{"compound": "PtZn2Cu", "space_group": "Cmmm, #65", "method": "HSE06", "remark": "without LO-TO splitting", "top zone-centre optical mode [cm^-1]": 224}